First-principles data

At the r2SCAN meta-GGA level, tetragonal Pt₅TlP [P4/mmm] shows a number of 5d electrons per platinum atom in filled states of 8.9, a Pt 5d-band center vs. E_F (occupied states) of -3.46 eV, a number of 6s electrons per thallium atom in filled states of 1.3, a Tl 6s-band center vs. E_F (occupied states) of -7.65 eV, a number of 6p electrons per thallium atom in filled states of 2.1 and a Tl 6p-band center vs. E_F (occupied states) of -4.64 eV. At the r2SCAN meta-GGA level, orthorhombic Ni₃Pt₁₃ [Amm2] shows an orbital-resolved DOS at E_F for Ni 3d (eV⁻¹ per Ni atom) of 1.17 and an orbital-resolved DOS at E_F for Pt 5d (eV⁻¹ per Pt atom) of 1.00. At the r2SCAN meta-GGA level, orthorhombic TlY₂AgS₄ [Cmcm] shows a mean Bader atomic volume of thallium of 28.8 Å3, a mean Bader atomic volume of silver of 18.8 Å3, a mean Bader atomic volume of yttrium of 14.8 Å3 and a mean Bader atomic volume of sulfur of 29.1 Å3. At the r2SCAN meta-GGA level, triclinic Al₂CrS₄ [P1̄] shows a Curie–Weiss θ of -213 K. At the r²SCAN+rVV10 shifted to the HSE06 gap level, monoclinic LiBa₂AsO [P2₁/m] shows a refractive index along the b axis at 589 nm of 2.51, a refractive index (589 nm, nearly ⊥ bc plane) of 2.78 and a refractive index at 589 nm at 8° to the c axis of 2.97. According to HSE06 hybrid DFT, monoclinic KSmP₄O₁₂ [C2/c] (remark: 4f levels left out) has a computed smallest direct band-gap energy E_g,dir of 7.45 eV. At the r2SCAN meta-GGA level, triclinic RbKSnS₃ [P1̄] shows a r2SCAN band gap without spin-orbit coupling of 2.79 eV. At the r2SCAN meta-GGA level, tetragonal Y₂RuF₂ [I4/mmm] shows an ε_2^inter(0.5 eV) of 1.8, an ε_2^inter(0.75 eV) of 2.3, an ε_2^inter(1 eV) of 8.5, an ε_2^inter(1.25 eV) of 17, an ε_2^inter(1.5 eV) of 15 and an ε_2^inter(2 eV) of 10.